{"compound": "orthorhombic Pt₃Ni₅", "space_group": "No. 65", "system": "V_{Pt}⁰ (next to 10 Ni and 2 Pt), 32-atom cell", "method": "HSE12", "total spin magnetic moment of the cell [μ_B]": 25.79, "largest atomic spin magnetic moment [μ_B]": 1.418}
{"compound": "tetragonal LuSi₂NbO₈", "space_group": "No. 82", "system": "V_{Nb}⁰, 48-atom cell", "method": "LDA", "total spin magnetic moment of the cell [μ_B]": 5.001, "largest atomic spin magnetic moment [μ_B]": 0.422}
{"compound": "ilmenite NiTiO3", "space_group": "R-3", "system": "Cl substituting for O, 1 in 24", "method": "N12", "remark": "not the ground state", "total spin magnetic moment of the cell [μ_B]": 15, "largest atomic spin magnetic moment [μ_B]": 1.445}
{"compound": "In2Ga3AsSb4", "space_group": "Cm", "system": "neutral Ga vacancy (site 3 of 3), 30-atom cell", "method": "PBEsol", "remark": "doubtful: the moment doesn't fit the electron count, so bands are partly filled on this k-mesh", "total spin magnetic moment of the cell [μ_B]": 0.556, "largest atomic spin magnetic moment [μ_B]": 0.070}
{"compound": "rhombohedral Zn₂CrAl₃O₈", "space_group": "No. 166", "system": "Oᵢ⁰, 28-atom cell", "method": "BLYP", "total spin magnetic moment of the cell [μ_B]": 6, "largest atomic spin magnetic moment [μ_B]": 2.645}
{"compound": "orthorhombic KH₂N", "space_group": "No. 18", "system": "Nᵢ⁰, 32-atom cell", "method": "r2SCAN", "total spin magnetic moment of the cell [μ_B]": 1}
{"compound": "zircon-type YVO₄", "system": "Na_{Y}, 1 in 6", "method": "PBEsol", "total spin magnetic moment of the cell [μ_B]": 2.001, "largest atomic spin magnetic moment [μ_B]": 0.138}
{"compound": "rhombohedral RbK₂LaI₆", "space_group": "No. 146", "system": "V_{I}⁰ (site 2 of 2), 30-atom cell", "method": "PBEsol", "total spin magnetic moment of the cell [μ_B]": 1, "largest atomic spin magnetic moment [μ_B]": 0.260}
{"compound": "tetragonal Al₃P₂As", "space_group": "No. 115", "system": "Al_{As}⁰, 48-atom cell", "method": "r2SCAN", "remark": "doubtful: the moment doesn't fit the electron count, so bands are partly filled on this k-mesh", "total spin magnetic moment of the cell [μ_B]": 0.667, "largest atomic spin magnetic moment [μ_B]": 0.127}
{"compound": "triclinic MgAuF₅", "space_group": "No. 2", "system": "Fe_{Mg}, 1 in 4", "method": "PBEsol+U", "total spin magnetic moment of the cell [μ_B]": 4, "largest atomic spin magnetic moment [μ_B]": 4.259}
{"compound": "rhombohedral Cr₄SnSe₈", "space_group": "No. 166", "system": "V_{Se}⁰ (site 2 of 2), 26-atom cell", "method": "HSE06", "total spin magnetic moment of the cell [μ_B]": 22.45, "largest atomic spin magnetic moment [μ_B]": 3.163}
{"compound": "monoclinic CsCaMnCl₆", "space_group": "No. 5", "system": "O_{Cl} (site 1 of 3), 1 in 18", "method": "r2SCAN", "total spin magnetic moment of the cell [μ_B]": 11, "largest atomic spin magnetic moment [μ_B]": 3.765}
{"compound": "trigonal Cd₆SeTe₅", "space_group": "No. 156", "system": "V_{Cd}⁰ (site 2 of 6), 36-atom cell", "method": "DSH", "remark": "doubtful", "total spin magnetic moment of the cell [μ_B]": 0.500, "largest atomic spin magnetic moment [μ_B]": 0.110}
{"compound": "PbFCl-type CaHCl", "space_group": "P4/nmm", "system": "Lu substituting for Ca, 1 in 8", "method": "LDA", "remark": "doubtful: the moment doesn't fit the electron count, so bands are partly filled on this k-mesh", "total spin magnetic moment of the cell [μ_B]": 0.775, "largest atomic spin magnetic moment [μ_B]": 0.235}
{"compound": "rhombohedral MgV₂ZrO₆", "space_group": "No. 146", "system": "Sn_{V} (site 1 of 2), 1 in 8", "method": "PBEsol", "total spin magnetic moment of the cell [μ_B]": 15, "largest atomic spin magnetic moment [μ_B]": 1.659}
{"compound": "orthorhombic Cd₃ZnSeTe₃", "space_group": "No. 25", "system": "Bi_{Te} (next to 3 Cd and 1 Zn), 1 in 12", "method": "LDA", "remark": "doubtful", "total spin magnetic moment of the cell [μ_B]": 0.000, "largest atomic spin magnetic moment [μ_B]": 0.000}
{"compound": "cotunnite HfO2", "space_group": "Pnma", "system": "P substituting for O (3-fold site), 1 in 16", "method": "rMS-RPBEl", "total spin magnetic moment of the cell [μ_B]": 0.998, "largest atomic spin magnetic moment [μ_B]": 0.278}
{"compound": "alpha-Y₂NCl₃", "system": "V_{Cl}⁰ (3-fold site), 24-atom cell", "method": "LDA", "total spin magnetic moment of the cell [μ_B]": 1.003, "largest atomic spin magnetic moment [μ_B]": 0.173}
{"compound": "monoclinic VB₂F₈", "space_group": "No. 12", "system": "O_{F} (site 3 of 3), 6.25% O", "method": "rVV10", "total spin magnetic moment of the cell [μ_B]": 5, "largest atomic spin magnetic moment [μ_B]": 2.370}
{"compound": "HgGaTeI", "system": "Zn substituting for Ga in a sheet, 1 in 9", "method": "r2SCAN+rVV10", "total spin magnetic moment of the cell [μ_B]": 1, "largest atomic spin magnetic moment [μ_B]": 0.130}
{"compound": "rhombohedral Sr₄HfO₆", "space_group": "No. 167", "system": "V_{Sr}⁰ (6-fold site), 44-atom cell", "method": "r2SCAN", "total spin magnetic moment of the cell [μ_B]": 2, "largest atomic spin magnetic moment [μ_B]": 0.241}
{"compound": "tetragonal GaAl₅P₆", "space_group": "No. 115", "system": "V_{P}⁰ (site 2 of 3), 48-atom cell", "method": "TPSS", "remark": "doubtful", "total spin magnetic moment of the cell [μ_B]": 1}
{"compound": "wolframite-type MgWO₄", "space_group": "No. 13", "system": "Cd_{W}, 1 in 4", "method": "r2SCAN+rVV10", "total spin magnetic moment of the cell [μ_B]": 4, "largest atomic spin magnetic moment [μ_B]": 0.938}
{"compound": "monoclinic Gd₂O₃", "system": "Ce_{Gd} (site 2 of 3), 1 in 12", "method": "r2SCAN", "total spin magnetic moment of the cell [μ_B]": 78, "largest atomic spin magnetic moment [μ_B]": 6.757}